First-principles data

- P-3m1 Sm2O2S(0001) on R-3m Ba3Nb2O8(0001): r2SCAN+rVV10 with HSE06 band edges (remark: 4f levels left out) valence-band edge of Sm2O2S above that of Ba3Nb2O8 1.91 eV, conduction-band edge of Sm2O2S above that of Ba3Nb2O8 -0.351 eV
- KBr(100)/WSe2(0001) interface: r2SCAN+rVV10 with HSE06 band edges valence-band edge of KBr above that of WSe2 -1.63 eV, conduction-band edge of KBr above that of WSe2 2.47 eV